Calculated properties

* HNMe2 adsorbed on Ir(111), with a quarter layer of O in fcc hollows (2×2), coverage 0.98 per nm², intact: r2SCAN+rVV10 shortest N-Ir bond length between adsorbate and surface 2.20 Å, largest change in C-N bond length on adsorption 0.032 Å